Simulation summary

pilsenite (Bi4Te3) in R-3m, Sb substituting for Bi (6-fold site), 25% Sb
functional: WC
remark: doubtful: the k-points may have missed a band edge, or a crossing of bands
calculated ε(lowest unoccupied) − ε(highest occupied): 0.090 eV

BaHfAs$_{2}$O$_{8}$ in C2/m, monoclinic
functional: mBEEF
remark: doubtful
average electron effective mass: 0.90 mₑ

TiMo2Al2 in P4/mbm, (100) surface, 6.7 Å film
functional: DFT (r2SCAN)
average DOS within approximately ±0.2 eV of the Fermi level: 0.762 states/eV per atom

NaCl-type ScSe, (110) surface, 9.5 Å film
functional: r2SCAN+D3(BJ)
work function φ: 3.03 eV